r2SCAN meta-GGA predicts that Pt<sub>3</sub>Sr<sub>4</sub>Zn in Pmm2 has a mean atoms-in-molecules (AIM) charge on Sr of 1.33 e, a mean atoms-in-molecules (AIM) charge on Pt of -1.57 e and a mean atoms-in-molecules (AIM) charge on Zn of -0.60 e.

r²SCAN+U+rVV10 gives Br<sub>12</sub>Cs<sub>4</sub>MnSb<sub>2</sub> in R-3m a mean atoms-in-molecules (AIM) charge on Cs of 0.87 e, a mean atoms-in-molecules (AIM) charge on Mn of 1.35 e, a mean atoms-in-molecules (AIM) charge on Sb of 1.42 e and a mean atoms-in-molecules (AIM) charge on Br of -0.64 e.

r²SCAN+rVV10 gives SrPoO<sub>3</sub>·H<sub>2</sub>O in P2<sub>1</sub>/c a mean atoms-in-molecules (AIM) charge on Sr of 1.66 e, a mean atoms-in-molecules (AIM) charge on Po of 2.24 e, a mean atoms-in-molecules (AIM) charge on O of -1.29 e and a mean atoms-in-molecules (AIM) charge on H of 0.63 e.

r2SCAN meta-GGA gives NbRu<sub>3</sub>Ta<sub>2</sub> in Pmma a mean atoms-in-molecules (AIM) charge on Ta of 1.13 e, a mean atoms-in-molecules (AIM) charge on Nb of 1.24 e and a mean atoms-in-molecules (AIM) charge on Ru of -1.17 e.